DFT results

amorphous InGaZnO4 of low density (5.53 g/cm³), O atom (neighbours Ga at 1.83 Å (which has 4 O), Ga at 1.86 Å (4 O), In at 2.25 Å (6 O)), defect-free, quenched sample 5, 1 eV broadening, energy scale calibrated to ZnO's measured peak | r2SCAN with a full core hole (remark: such values missed their lab check; a learned potential made the glass) | photon energy at which the O K-edge absorption cross section first reaches 0.25 Mb: 532.37 eV | center of gravity of the O K-edge absorption from 528 to 548 eV: 538.71 eV | O K-edge NEXAFS peak position (1st of 4): 534.6 eV | O K-edge absorption peak energy (2nd of 4 peaks): 538.9 eV | E_peak (O K-edge absorption, peak 3 of 4): 541.9 eV | energy of the 4th of 4 peaks in the oxygen K-edge X-ray absorption spectrum: 544.3 eV